DFT results

We ran scalar-relativistic r²SCAN on the isolated neutral Mg–Se diatomic system (lowest electronic state found, positive when Se carries the partial positive charge) and found that its μ(R = 0.2 Å) is -0.59 D, its μ(R = 0.25 Å) is -0.53 D, its μ(R = 0.3 Å) is 0.25 D, its μ(R = 0.35 Å) is 1.49 D, its μ(R = 0.4 Å) is 1.74 D and its μ(R = 0.45 Å) is 2.27 D.
When a surface Ru atom (bonded to O and 9 Ru, and to Se of the adsorbate; 1.1 Å below the adsorbate-free surface's top heavy atom; one of 2 alike) beside reacted H2Se (split into HSe (on Ru) and H (on Ru)) on Ru(0001) surface with a 1/4 ML p(2×2) oxygen adlayer in hcp hollow sites (areal coverage of 0.99 per square nanometer) is calculated with r²SCAN+rVV10 (remark: other products may be lower), the ruthenium–oxygen bond length is 2.04 Å, the shortest Ru–Ru bond is 2.55 Å, the max. Ru-Ru bond distance is 2.87 Å and the surface–adsorbate Ru–Se bond length is 2.95 Å.
We ran ωB97M-V//ωB97X-D3(BJ) on H atom elimination from GeH2Cl2 upon gas-phase electron capture to leave the GeHCl2⁻ anion (remark: not checked against measurements) and found that its thermodynamic threshold (T = 0 K) is 0.33 eV.
When Ge substituting for Ti in amorphous TiN (site-averaged) is calculated with RPBE on r²SCAN geometries (remark: not checked against measurements; a learned potential made the glass), the E_sub (vs. bulk Ge and bulk Ti) is 3.95 eV.
We ran DFT-r2SCAN on a suspended 0.95 nm diameter [100]-oriented nanowire of TiSi2 (Fddd, orthorhombic) (a shortest and c longest, Ti8Si16 per period, 24 atoms in total, 300 K, current parallel to the wire) (remark: not checked against measurements; partly reconstructed from the ideal cut; magnetic here, unlike the bulk, perhaps spuriously; functionals differ widely on its moments; its moments gain little, and may vanish with more k-points) and found that its ballistic conductance at E − EF = -0.2 eV is 2.21 G₀, its ballistic conductance at E − EF = -0.1 eV is 1.79 G₀, its ballistic conductance at E − EF = +0.1 eV is 2.87 G₀ and its ballistic conductance at E − EF = +0.2 eV is 3.35 G₀.
When the gas-phase ion-pair formation e⁻ + tBu-amd → CH3CNC(CH3)3⁺ + NtBu⁻ + e⁻ (parent molecule: the neutral radical of the N,N'-di-tert-butylacetamidinato ligand) is calculated with PBE0-D3(BJ)//ωB97X-D3(BJ) (remark: not checked against measurements), the thermodynamic threshold (T = 0 K) is 8.27 eV.
When a Si atom (bonded to 1 O at 1.64 Å and 3 Si at 2.31 to 2.36 Å; bonded to the added O; 2.1 Å into the Si from the interface) at interstitial O (charge 0; 0.9 Å into the Si from the interface) in a stack of Si4O5N2/Si(001) is calculated with PBEsol ΔSCF on HSE06 geometries (remark: atoms' shifts narrowly missed their lab check; one small model of the interface; the frozen core made Si's shifts 12% too large in test molecules), the Si 2p core-level binding-energy shift ΔEB from the average peak position inside the pristine silicon is 0.72 eV, the initial-state component of the Si 2p binding-energy shift, referenced to the average peak position inside the pristine silicon is 0.38 eV and the Si 2p BE shift due to core-hole screening, relative to the mean line inside the Si in the absence of the defect is 0.34 eV.
We ran rev-vdW-DF2 on r²SCAN+rVV10 geometries on one Cu atom on free-standing monolayer 1T-PtSe2 with two Se vacancies, one in each face and as close as they can be (remark: the same calculation in r2SCAN+rVV10 missed its lab check) and found that its E_sheet + E_free atom − E_sheet+atom at the most stable site is 3.48 eV and its energy at the most stable site relative to an adatom on the pristine sheet is -1.75 eV.
When the second intermediate in the aqueous cleavage of the Si-O bond of Si(NHSiH3)2(OH)-OSiH3 (a cluster model of silicon oxynitride) by H3PO4 (3 further explicit waters, etchant at 1 mol/L, associative path; at this point: adduct) is calculated with B3LYP-D4/C-PCM, the Si-O bond distance (bond to the leaving group) is 1.638 Å.
We ran DFT-r2SCAN on wurtzite AlN co-doped with Mg (8.33% of cation sites) and Ti (8.33% of cation sites) (σ = 0, single SQS configuration, Al40Mg4Ti4N48) (remark: not checked against measurements) and found that its a-axis lattice parameter is 3.151 Å and its unit-cell parameter c is 4.987 Å.
We ran ωB97M-V//ωB97X-D3(BJ) on anion fragmentation (SiCl2(NCO)⁻ → SiCl2 + NCO⁻, gas phase) (remark: not checked against measurements) and found that its energy change on dissociation at 0 K is 2.50 eV.
We ran r²SCAN+rVV10 on tricarbonyl(1,3-cyclohexadiene)ruthenium adsorbed on TiN(111), with a full layer of O in the places of the next N, and H on one O in three (associative (non-dissociative) adsorption at 1.08 nm⁻²) (remark: an idealized termination) and found that its shortest H-bond distance r(H···O), surface-donated is 2.25 Å and its largest change in d(Ru–C) from the free to the adsorbed molecule is 0.025 Å.
We ran r²SCAN+rVV10 on r²SCAN geometries on an extra Cu atom in amorphous SiO2 of ordinary density, built by bond switching (charge +1, mean over cells) (remark: not checked against measurements; the glass is a bond-switching model) and found that its barrier to diffuse 10 Å from its lowest-energy site is 0.74 eV.
We ran ωB97M-V//ωB97X-D3(BJ) on gaseous SH (name: sulfanyl radical) and found that its E(cation, optimized) − E(cation, neutral geometry) is -0.01 eV and its anion relaxation energy (E_relaxed − E_neutral geometry) is 0.00 eV.
We ran one-shot HSE06 on r²SCAN+rVV10 orbitals and geometries on a freestanding (101)-oriented tetragonal HfO2 (P42/nmc) thin film with a thickness of 6 cation layers (indexed on a 3.6 × 3.6 × 5.2 Å cell, bare, doped with 1 Nb for Hf and 1 N for O per 45 Å² cell, dopants in the outermost cation layer) (remark: not checked against measurements; the doped film is only metastable; the k-mesh can miss a band edge) and found that its ionisation potential of the dopant-side surface is 7.53 eV, its far-side ionization potential (IP) is 7.62 eV, its electron affinity Eea of the film face nearer the dopant atoms is 2.21 eV, its E_vac − E_CBM at the far surface is 2.29 eV and its calculated band gap (counting any surface states) is 5.33 eV.
When N on O's site next to a vacancy of Al in alpha-Al2O3 (R-3c) (charge -1, spin 1/2, about C1 symmetry, nucleus: O with 1 N at 1.42 Å and 2 Al at 1.92 to 2.00 Å, 1.42 Å from the atom with the most spin) is calculated with DFT-HSE06, the ¹⁷O hyperfine coupling (Axx + Ayy + Azz)/3 is -10.6 MHz, the axial component of the ¹⁷O hyperfine tensor, (A∥ − A_iso)/2 is -17.4 MHz, the oxygen-17 quadrupole coupling constant (QCC) is -12.5 MHz, the asymmetry parameter of the electric-field-gradient (EFG) tensor is 0.35, the Voronoi spin population of the atom is 0.082 electrons and the l = 0 projected spin population in the atom's PAW sphere is 0.001 electrons.
We ran r²SCAN+rVV10 on the etch step *Ni + *F → NiF(g) (the Ni is an adatom, and takes F from the terrace) on NiAl(110) with 1.1 F per nm² on its terrace (0.92 nm² cell) (remark: not checked against measurements; another form of the site takes a further ligand with no barrier; the open-shell product is less sure) and found that its ΔE to the separated products is 3.84 eV.
When the reaction CH3C(O)CC(CH2)O* + O* → CH3C(O)CC(CH)O* + OH* on the Ir(211) surface is calculated with optB88-vdW//rev-vdW-DF2 (remark: not checked against measurements), the reaction energy relative to isolated adsorbed species, without coadsorbate interactions is 0.10 eV.
When a Ga atom (bonded to 5 O; 2.55 Å from the defect) at interstitial H (charge -1; as a hydroxyl; nearest metals Zn at 2.4 Å, Zn at 2.5 Å, Ga at 2.5 Å, Zn at 2.8 Å and In at 3.1 Å) in a-InGaZnO (In:Ga:Zn = 1:3:2) is calculated with HSE06 on r²SCAN geometries (remark: such values missed their lab check; a learned potential made the glass; metals trap two of the electrons, and in HSE06 such forms are almost never as stable as charge +1; includes a lasting rearrangement of the glass), the gallium-71 quadrupolar coupling C_Q is 14.7 MHz.
We ran DD-r²SCAN on oxygen-site selenium (SeO) in InGaZnO4 (P2/m, monoclinic) (ordered cation arrangement, most stable geometry at each charge q) (remark: not checked against measurements) and found that its lowest principal value of the force dipole tensor at defect charge q = 0 (positive when it dilates the crystal) is 16.4 eV, its median of the three elastic dipole tensor eigenvalues for the defect with charge 0 (positive when the crystal tends to expand) is 17.2 eV and its largest principal value of the elastic dipole tensor in charge state 0 (positive for lattice expansion) is 26.2 eV.
When Pb on Ge's site at the I3 (T2) stacking fault on (0001) in Ge (P63/mmc) (charge 0) is calculated with r²SCAN (VASP) (remark: not checked against measurements; no larger than its uncertainty), the Δγ per 1% of sites (dilute random solution estimate) is 0.2 mJ/m².
We ran PBE0-D3(BJ) on the gas-phase reaction BH2(OiPr) → BH + iPrOH (remark: not checked against measurements) and found that its ΔrH(298 K) is 517.7 kJ mol⁻¹ and its entropy of reaction, ΔS_rxn (T = 298 K, P = 1 bar) is 150 J/(mol K).
When the isolated neutral Zr–Mo diatomic system (pair energy minus the sum of the isolated-atom energies, lowest state found) is calculated with scalar-relativistic MP2 (remark: not checked against measurements; far from CCSD(T), as second order isn't enough), the pair potential V(r) at r = 1.4 Å is 18.29 eV, the pair potential V(r) at r = 1.5 Å is 7.269 eV, the pair potential V(r) at r = 1.6 Å is 0.517 eV and the pair potential V(r) at r = 2 Å is -5.189 eV.
We ran r²SCAN+rVV10 on one Ca atom on a free-standing GaSe monolayer missing one Se atom from its upper face (at the top of the penetration barrier) and found that its deformation energy of the sheet is 4.52 eV.
When the reaction Rh(MeCp)(chd)* + H* → Rh(chd)* + MeCpH* on Rh(111) (MeCpH: 1-methylcyclopentadiene, chd: 1,3-cyclohexadiene) is calculated with optB88-vdW//rev-vdW-DF2 (remark: this method puts whole depositions too far uphill), the reaction energy relative to isolated adsorbed species, without coadsorbate interactions is -1.62 eV.
We ran rev-vdW-DF2 on the reaction Al(EtCp)Cl* → Al(EtCp)* + Cl* on Al/Ir-terminated IrAl(110) (remark: this method puts whole depositions too far uphill) and found that its reaction energy relative to isolated adsorbed species, without coadsorbate interactions is 0.67 eV.
When an O atom (bonded to 3 In; 3.62 Å from the defect) at interstitial H (charge +1; as a hydroxyl; nearest metals In at 2.8 Å, Ga at 2.9 Å, In at 2.9 Å, In at 3.1 Å and In at 3.1 Å) in amorphous indium-gallium oxide (3:1 In:Ga) is calculated with DFT-r2SCAN (remark: such values missed their lab check; a learned potential made the glass; includes a lasting rearrangement of the glass), the ¹⁷O quadrupolar coupling constant C_Q is 4.92 MHz and the EFG tensor asymmetry is 0.43.
When wurtzite AlN with Hf on 12.5% of the cation sites and compensating vacancies on 4.17% of the cation sites (stress-free, one quasi-random Al40Hf6N48 cell, lowest unconstrained path found for polarization reversal in 48 formula units) is calculated with HSE06 on r²SCAN+rVV10 geometries, the calculated band gap (at the transition state) is 3.96 eV.
We ran HSE06 on r²SCAN geometries on an In atom (bonded to 5 O at 2.10 to 2.29 Å) in a-InGaZnO (In:Ga:Zn = 4:1:1) (undefected host, quenched structure no. 4) (remark: such values missed their lab check, which had only other elements; a learned potential made the glass) and found that its quadrupole coupling constant C_Q of ¹¹⁵In is 235 MHz.
We ran r²SCAN ΔSCF on r²SCAN+rVV10 geometries on a Ru atom (bonded to 4 O) of intact adsorbed RuO4 on Si(100)-(2×1), with one Cl on each dimer atom (coverage 0.85 per nm²) (remark: its lab check passed, but had no case like this; its calibration, in a metal, may not carry over; at best metastable, as a reacted form is lower; a bond of the surface opens; less sure, as electrons probably drifted into a level that the hole pulls down; functionals disagree widely; less sure for a transition metal in a compound) and found that its binding energy Eb of the ruthenium 3d5/2 level with respect to the vacuum level of the surface without adsorbates (calibrated to one measured line) is 290.44 eV.
We ran CCSD(T)//ωB97X-D3(BJ) on the gas-phase DEA reaction MoF2Cl + e⁻ → MoFCl + F⁻ (remark: not checked against measurements) and found that its thermodynamic threshold (T = 0 K) is 1.97 eV.
We ran transition-state theory on rev-vdW-DF2//r²SCAN+rVV10 on SnCl4 adsorbed on a-Si3N4 with 4.3 NH2/nm² and 4.3 NH/nm² (A = 1.16 nm² per cell) (remark: not checked against measurements; one patch of a glass that a learned potential made; the slab has a lower form) and found that its Arrhenius desorption activation energy of the intact molecule at 250 °C is 1.26 eV, its log10 of the molecular desorption rate constant in s⁻¹ at 150 °C is 2.8, its log10 of the molecular desorption rate constant in s⁻¹ at 250 °C is 5.7, its log10 of the molecular desorption rate constant in s⁻¹ at 350 °C is 7.6 and its log10 of the molecular desorption rate constant in s⁻¹ at 450 °C is 9.0.